surface reaction CHCHCHCHC_ads → CHCHC_ads + C2H2_ads over Mo(321)
functional: rev-vdW-DF2
remark: this method missed its lab check
activation barrier from the adsorbed reactant: 0.79 eV

the reaction Ru(dmpd)2* → Ru(CH3C(CH2)CHC(CH2)CH2)(dmpd)* + H* on Ru(10-15), dmpd: 2,4-dimethylpentadienyl
functional: r2SCAN+rVV10//rev-vdW-DF2
remark: the same calculation in rev-vdW-DF2 missed its lab check
activation barrier from the adsorbed reactant: 0.68 eV
energy of the transition state relative to the gas-phase reactant: -4.66 eV